With r2SCAN ΔSCF on r2SCAN+rVV10 geometries, we obtain for a surface Ni atom (bonded to 4 Si, and to Cl of the adsorbate; 0.1 Å above the adsorbate-free surface's top heavy atom; one of 2 alike) beside intact adsorbed MoCl5 on pristine NiSi(010) in the Pnma setting with b as the smallest lattice parameter (θ = 0.89 nm⁻²) (remark: its lab check passed, but had no case like this; the thin slab distorts; the surface is metastable, as it has a lower form; partly dissociated, with a bond stretched by over 18%; at best metastable, as a reacted form is lower) a core-level Ni 2p3/2 binding-energy shift (relative to the substrate's own line) of -0.89 eV, an initial-state part of the Ni 2p3/2 shift (relative to the substrate's own line) of -0.82 eV and a final-state (screening) part of the Ni 2p3/2 shift (relative to the substrate's own line) of -0.07 eV.